DFT results

hybrid DFT (HSE06) predicts that Ba4AsSe2Cl (space group P2/m) has a calculated band gap of 1.20 eV.

DD-RSH-CAM predicts that Sr2AgAuO4 (space group C2/m) (+1% biaxial strain in the (100) plane) has a calculated band gap of 2.33 eV.

hybrid DFT (HSE06) gives AuCuAl2Se4 (space group I-4) (applied [100]–[001] shear of +1.12%) a calculated band gap of 1.76 eV.

DFT (PBEsol) gives BaZnGe (space group P63/mmc) (+0.8% biaxial strain in the (0001) plane) a calculated band gap of 0.00 eV.

AM05 predicts that BaCu4As2 (space group R-3m) has a calculated band gap of 0.00 eV.

hybrid DFT (HSE06) predicts that Cs3La3TeS5 (space group Cm) has a calculated band gap of 3.22 eV.

DFT (LDA) gives ordered Hg0.25Zn0.75Se0.5Te0.5 (space group P3m1) (uniaxial strain ∥ [11-20]: +3%) a calculated band gap of 0.00 eV.

DFT (LDA) predicts that SiSe2 (space group Ibam) (at 2 gigapascals) (remark: doubtful: it relaxed to a cell whose proportions differ from the given one's by over 8%) has a calculated band gap of 1.02 eV. As measured, SiSe2 (phase not stated) at ambient pressure has a band gap of 2.4 eV.

DD-RSH-CAM gives GeO2 (space group Ibam) (at 6 gigapascals) a calculated band gap of 6.69 eV. Experimentally, GeO2 (rutile, P42/mnm) at ambient pressure has a band gap of 4.68 eV.

DSH gives SrGa2O4 (space group P21) (at the lattice parameters of SrAl2O4) a calculated band gap of 6.83 eV. Experiment gives unstrained SrGa2O4 (phase not stated) an optical gap of 4.7 eV (optical absorption).

hybrid DFT (HSE06) predicts that BaMg3Te4 (space group Pm-3m) has a calculated band gap of 0.50 eV.

DFT (r2SCAN) gives Sc2Au3Zn (space group P-3m1) a calculated band gap of 0.00 eV.

HSE06+D3(BJ) gives GaAlTe2Se (space group Cmc21) a calculated band gap of 1.23 eV.

hybrid DFT (HSE06) gives Pb3Zn2STe4 (space group Cm) a calculated band gap of 1.36 eV.

rev-vdW-DF2 gives ordered FrCs0.5K1.5Cl3 (space group C2/m) (at the lattice parameters of Fr2CsK3Br6) a calculated band gap of 4.14 eV.

CAM-B3LYP gives Rb2LiSbCl6 (space group Fm-3m) (at the lattice parameters of Rb2LiAlCl6) a calculated band gap of 6.43 eV.